amorphous SiO2 with 4.1 Si-CH3 per nm², O atom (bonded to C and Hf, and to Si of the surface) of intact adsorbed Hf(OMe)4, coverage 0.69 per nm² by HSE06 ΔSCF on r2SCAN+rVV10 geometries (remark: not checked against measurements; one small patch, and a learned potential made the glass) → core-level O 1s binding-energy shift (relative to O bonded to C and Hf in gaseous Hf(OMe)4) 0.93 eV
amorphous InGaZnO4 with 6.9 OH groups/nm², C atom (bonded to 2 O, and to O of the surface) of intact adsorbed CO2, θ = 0.86 nm⁻² by HSE06 ΔSCF on r2SCAN+rVV10 geometries (remark: its lab check passed, but had no case like this; one small patch, and a learned potential made the glass; the surface is metastable, as it has a lower form; at best metastable, as a reacted form is lower; a bond of the surface opens) → core-level C 1s binding energy (from the vacuum level of the adsorbate-free surface, calibrated to one measured line) 294.55 eV
rhodium metal (111) (Fm-3m) by optB88-vdW//rev-vdW-DF2 (remark: not checked against measurements) → surface energy 2.3 J/m²
the reaction AlBrI* → AlBr* + I* on Al/Sc-terminated Al3Sc(111) by r2SCAN+rVV10//rev-vdW-DF2 (remark: this method puts whole depositions too far uphill) → reaction energy (each species adsorbed separately) -0.31 eV
MoOCl4 adsorbed at the fluorinated (-111) face of monoclinic HfO2, 18.3 F per square nanometre, coverage 0.76 × 10¹⁴ cm⁻², molecular state by HSE06-D3//r2SCAN+rVV10 (remark: not checked against measurements; the surface is metastable, as it has a lower form) → adsorption energy (negative if bound) -0.92 eV
N-covered Ge(100) at 12.5 N atoms/nm², starting from the clean p(2×2) buckled-dimer surface, surface unit cell of 1.28 nm² by r2SCAN+rVV10 (remark: a rebuilt layer, which a real surface needn't reach; from a provisional projection) → mean ICOHP of the intact back bonds to Ge before the modification (surface Ge bonded to 3 N of the added atoms) -5.13 eV, mean ICOHP of the intact back bonds to Ge after the modification (surface Ge bonded to 3 N of the added atoms) -4.74 eV
isolated neutral Mg–Rb atom pair, lowest-energy electronic state found by scalar-relativistic r2SCAN → energy of the next electron configuration found above the lowest (1.3 Å apart) 0.41 eV, energy of the next electron configuration found above the lowest (1.4 Å apart) 0.41 eV, energy of the next electron configuration found above the lowest (1.5 Å apart) 0.43 eV, energy of the next electron configuration found above the lowest (1.6 Å apart) 0.45 eV, energy of the next electron configuration found above the lowest (1.8 Å apart) 0.44 eV, energy of the next electron configuration found above the lowest (2 Å apart) 0.39 eV
anatase-type TiO2 containing 1 oxygen vacancy and 2 Ti-site Nd for every 16 formula units, minimum-energy configuration among those examined, symmetry P1, at zero applied stress, ideal anatase axes ordered a ≤ b by r2SCAN+rVV10 (remark: not checked against measurements; includes local shifts around the defects) → mean polar displacement of Ti along a 0.020 Å, mean polar displacement of Ti along b 0.009 Å, mean polar displacement of Ti along c 0.044 Å
gas-phase dissociation InBr3(NCMe) → InBr2(NCMe) + Br, NCMe: acetonitrile by r2SCAN-D4//ωB97X-D3(BJ) (remark: not checked against measurements) → bond dissociation energy at 0 K 3.38 eV
the gas-phase protolysis Ni(CH2CHCH2)2 + HCl → Ni(CH2CHCH2)Cl + CH3CHCH2 by PBE0-D3(BJ)//ωB97X-D3(BJ) (remark: the same calculation in ωB97M-V missed its lab check on transition metals' reaction enthalpies) → reaction enthalpy at 298 K -20.2 kJ/mol
the aqueous cleavage of the Ge-H bond of GeH(SiH3)F-H (a cluster model of SiGe) by HF, 3 further explicit waters, etchant at 1 mol/L, associative path by ωB97M-V/SMD//B3LYP-D4 (remark: this method missed its lab check; ωB97M-V's barriers for Ge and SiGe are far above those from measured etch rates) → gas-phase electronic part of the Gibbs energy barrier at 25 °C 111.1 kJ/mol, continuum solvation part of the Gibbs energy barrier at 25 °C -25.8 kJ/mol, zero-point part of the Gibbs energy barrier at 25 °C -5.4 kJ/mol, thermal enthalpy part of the Gibbs energy barrier at 25 °C 1.7 kJ/mol, entropic (-TΔS) part of the Gibbs energy barrier at 25 °C 44.2 kJ/mol
gaseous SiBrI3, 10 Pa in 100 Pa of N2 by unimolecular rate theory on PBE0-D3(BJ) (remark: the same calculation in ωB97M-V missed its lab check on main-group rates) → log10 of an upper bound on the total one-step unimolecular decomposition rate in s⁻¹ (100 °C) -20.8, log10 of an upper bound on the total one-step unimolecular decomposition rate in s⁻¹ (200 °C) -13.5, log10 of an upper bound on the total one-step unimolecular decomposition rate in s⁻¹ (300 °C) -8.9, log10 of an upper bound on the total one-step unimolecular decomposition rate in s⁻¹ (400 °C) -5.7, temperature at which an upper bound on the total one-step unimolecular decomposition rate reaches 0.01 s⁻¹ 580 °C
amorphous Ga-Zn-O with Ga:Zn = 1:5, Zn atom (bonded to 4 O; 3.99 Å from the defect) at an O vacancy holding two H (charge 0; as two H on metals; the missing O was bonded to 2 Ga and 1 Zn; nearest metals Ga at 1.7 Å, Zn at 1.9 Å, Ga at 2.9 Å, Zn at 3.4 Å and Zn at 3.6 Å) by LAK on r2SCAN geometries (remark: such values missed their lab check; a learned potential made the glass; includes a lasting rearrangement of the glass) → quadrupole coupling C_Q of ⁶⁷Zn 26.9 MHz
isolated Pd atom on free-standing monolayer h-BN with a four-atom hole (one N and its 3 neighbours) passivated by one H on each of its 6 rim atoms, at the highest point of the minimum-energy path through the sheet by r2SCAN+rVV10 → distance from the sheet's mid-plane 0.00 Å, Bader charge of Pd 0.02 e, Hirshfeld moment of Pd 0.00 μB, net spin moment 0 μB, shortest Pd-H distance 2.00 Å, shortest Pd-N distance 2.53 Å
amorphous In-Zn-O with In:Zn = 5:1, O atom (neighbours In at 2.12 Å (which has 4 O), In at 2.23 Å (4 O), In at 2.25 Å (6 O), In at 2.33 Å (6 O); 2.53 Å from the defect) at an O vacancy (charge +1; the missing O was bonded to 3 In and 1 Zn; nearest metals In at 1.7 Å, Zn at 2.4 Å, In at 2.7 Å, In at 2.9 Å and In at 2.9 Å) by HSE06 on r2SCAN geometries (remark: a learned potential made the glass; it may ionize in a larger cell; this form is never the stable one in HSE06) → net s spin on the atom (in its PAW sphere) 0.008 electrons, net p spin on the atom (in its PAW sphere) 0.045 electrons
product complex of the gas-phase silylation Mo(CH2CHCH2)Cp(CO)2 + SiH4 → Mo(SiH3)Cp(CO)2 + CH3CHCH2, spin singlet by r2SCAN-D4//ωB97X-D3(BJ) (remark: not checked against measurements) → enthalpy at 298 K relative to the separated reactants -12.2 kJ/mol
one Ir atom on free-standing monolayer 1H-MoS2 with Re in place of one Mo, at the transition state for passing through by r2SCAN+rVV10 → shortest Ir-Mo distance 2.58 Å, deformation energy of the sheet 6.77 eV
adsorbed SiI3OC(CH3)(CHC(CH3)(O)) on CoSi2(110) with Co/Si termination by rev-vdW-DF2 (remark: this method missed its lab check on binding energies; a lower, chelated state may have been missed) → harmonic free energy of adsorption at 10 Pa (200 °C) -0.54 eV, harmonic free energy of adsorption at 10 Pa (300 °C) -0.19 eV, harmonic free energy of adsorption at 10 Pa (400 °C) 0.14 eV
Ge-substituted Pca2₁ Hf0.5Zr0.5O2, 6.25% of cation sites, biaxially strained (-2%) (001) film, single Hf15Zr15Ge2O64 SQS, coherent polarization reversal by exchange of the polar and nonpolar spacer layers by r2SCAN+rVV10 → mean travel of the anions relative to the cations 0.528 Å, effective charge of an anion over its travel -2.00 e
amorphous In-Ga-Zn oxide (In:Ga:Zn = 1:3:2), Ga atom (with a share of the trapped electrons; neighbours O at 1.80, 1.86 and 1.96 Å; nearest metal Ga at 2.47 Å; 1.45 Å from the defect) at an O vacancy (charge 0; the missing O was bonded to 3 Ga; nearest metals Ga at 1.4 Å, Ga at 1.7 Å, Ga at 2.1 Å, Ga at 3.5 Å and Ga at 3.5 Å) by r²SCAN (remark: a learned potential made the glass) → gain of s electrons in the atom's sphere (relative to the same atom without the defect) 0.07
dizirconium silicide (I4/mcm), interstitial N atom by r2SCAN + defect scattering theory (remark: not checked against measurements) → residual resistivity in the dilute limit (averaged over directions) 49.7 μΩ cm per at.%, residual resistivity in the dilute limit (along a) 65.6 μΩ cm per at.%, residual resistivity in the dilute limit (along c) 18.1 μΩ cm per at.%
gas-phase dissociative ionization e⁻ + MoO2(acac)2 → MoO(acac)2⁺ + O + 2 e⁻, acac: acetylacetonato by B2GP-PLYP-D3(BJ)//ωB97X-D3(BJ) (remark: not checked against measurements) → thermochemical threshold energy at 0 K 11.13 eV
gas-phase dissociative ionization e⁻ + SnMeCl2 → SnCl2⁺ + CH3 + 2 e⁻ by ωB97M-V//ωB97X-D3(BJ) (remark: not checked against measurements) → thermochemical threshold energy at 0 K 10.91 eV
non-crystalline In–Ga–Zn oxide with [In]:[Ga]:[Zn] = 1:4:1, O atom (bonded to 1 In and 2 Ga; 3.08 Å from the defect) at interstitial H (charge +1; as a hydroxyl; nearest metals Ga at 2.3 Å, Zn at 2.5 Å, Ga at 2.5 Å, Ga at 2.5 Å and Zn at 2.8 Å) by LAK on r2SCAN geometries (remark: such values missed their lab check; a learned potential made the glass) → quadrupole coupling C_Q of ¹⁷O 4.82 MHz